Simulation summary

In6GaAlN8 in Pm, neutral N-site vacancy (site 7 of 8), 32-atom supercell, elemental reference states by GGA-PBEsol => defect formation energy 2.85 eV
Ba2SiSe5 in Cm, neutral Si-site vacancy, 32-atom supercell, elemental reference states by GGA-PBEsol (remark: doubtful: the cell, or its vacuum, may be too small for this result) => defect formation energy 2.89 eV
Mg2RhAl4Ge2 in C2/m, neutral Ge-site vacancy, 36-atom supercell, elemental reference states by r²SCAN => defect formation energy 1.84 eV
Ta2WCN2 in P1, neutral Ta-site vacancy (6-fold site), 36-atom supercell, elemental reference states by PET-MAD-S 1.6 (machine-learned potential) => defect formation energy 3.43 eV
NiAgCu6 in Pm, neutral Ag-site vacancy, 32-atom supercell, elemental reference states by r2SCAN+rVV10 (remark: doubtful: it includes the strain energy of another functional's geometry) => defect formation energy 0.73 eV
Pd2Se3, neutral Pd-site vacancy in a sheet, Pd-rich limit, 20-atom supercell by HSE (remark: doubtful: it includes the strain energy of another functional's geometry) => defect formation energy 2.88 eV
AgBiW2O8 in I-4, neutral interstitial H atom, 24-atom supercell, elemental reference states by LDA (remark: doubtful: it includes the strain energy of another functional's geometry) => defect formation energy 0.84 eV
K2TaNbO6 in Imm2, neutral O vacancy (site 1 of 3), 30-atom cell, from the pure elements by LDA (remark: doubtful: it includes the strain energy of another functional's geometry) => defect formation energy 5.91 eV
CaCu2Zn2 in I4/mmm, neutral Zn-site vacancy (5-fold site), 30-atom supercell, elemental reference states by PET-MAD-S 1.6 (machine-learned potential) => defect formation energy 0.92 eV
Li3Tl2Br5 in C2/m, neutral Br vacancy (site 3 of 3), 30-atom cell, from the pure elements by LDA (remark: doubtful: it includes the strain energy of another functional's geometry) => defect formation energy 3.63 eV
Zr2TiSiO8 in Cmm2, neutral Ti-site vacancy, 48-atom supercell, elemental reference states by WC (remark: doubtful: it includes the strain energy of another functional's geometry) => defect formation energy 14.88 eV
Ti3ZnO in Cmcm, neutral Ti-site vacancy (site 2 of 2), 30-atom supercell, elemental reference states by PET-OMat-S (machine-learned potential) => defect formation energy 2.00 eV
Ba3Zr2TaO9 in P-3m1, neutral O vacancy (next to 2 Zr), 30-atom cell, from the pure elements by HSE (remark: doubtful: it includes the strain energy of another functional's geometry) => defect formation energy 6.75 eV
Pd2Au5Zn in Pbam, neutral Zn-site vacancy, 32-atom supercell, elemental reference states by HSE (remark: doubtful: it includes the strain energy of another functional's geometry) => defect formation energy 1.99 eV
Hf6NO in R-3, neutral N-site vacancy, 32-atom supercell, elemental reference states by MACE-MPA-0 (machine-learned potential) => defect formation energy 4.07 eV
NaSrGaF6 in P312, neutral F-site vacancy, 27-atom supercell, elemental reference states by r2SCAN+D4 => defect formation energy 6.18 eV
Pd5Te in Cmmm, neutral Te vacancy, 36-atom cell, Pd-rich by HSE (remark: doubtful: it includes the strain energy of another functional's geometry) => defect formation energy 1.01 eV
HfWRuC in P-6m2, neutral C-site vacancy, 32-atom supercell, elemental reference states by r2SCAN+SOC => defect formation energy 1.99 eV
SrCo2N2 in I4/mcm, neutral Sr-site vacancy, 30-atom supercell, elemental reference states by GGA-PBEsol => defect formation energy 3.79 eV
In5Al3Sb8 in Pm, neutral In-site vacancy (site 3 of 5), 32-atom supercell, elemental reference states by PET-OMAD-S (machine-learned potential) => defect formation energy 2.18 eV
Sb2SeTe2 in P-1, neutral Te-site vacancy (site 1 of 3), 30-atom supercell, elemental reference states by r2SCAN+D3(BJ) (remark: doubtful: it includes the strain energy of another functional's geometry) => defect formation energy 1.41 eV
Ti4AuSiN2 in P-6m2, neutral N antisite on the Si site, 32-atom supercell, elemental reference states by SOGGA (remark: doubtful: it includes the strain energy of another functional's geometry) => defect formation energy 1.55 eV
Al2S2Se in I41md, neutral S-site vacancy, 40-atom supercell, elemental reference states by PET-MAD-S 1.6 (machine-learned potential) => defect formation energy 3.94 eV
Ti4RuCoCu2 in P4mm, neutral Ti antisite on the Ru site, 32-atom supercell, elemental reference states by GGA-PBEsol => defect formation energy -0.16 eV